{"compound": "aluminum", "space_group": "Fm-3m", "system": "pair of off-center substitutional F atoms on Al sites, 108-site supercell, 2.27 Å apart, on lattice sites 2.82 Å apart, sharing no host neighbours, each F beside 2 Al", "method": "r²SCAN", "excess relaxation volume of the pair over the two separated defects combined [Å³]": 0.9, "greatest distance moved by a host atom [Å]": 0.15, "F Bader charge [e]": -0.97, "nearest F–Al separation [Å]": 1.79, "off-center displacement of F [Å]": 1.81}
{"compound": "copper", "space_group": "Fm-3m", "system": "Ru_Cu + H_i defect complex, 108-site supercell, pair separation 3.20 Å, 3 common host neighbors, H coordinated by 6 Cu", "method": "r²SCAN", "excess relaxation volume of the pair over the two separated defects combined [Å³]": 0.0, "greatest distance moved by a host atom [Å]": 0.05, "Ru Bader charge [e]": -0.26, "nearest Ru–Cu separation [Å]": 2.54, "off-center displacement of Ru [Å]": 0.04, "H Bader charge [e]": -0.27}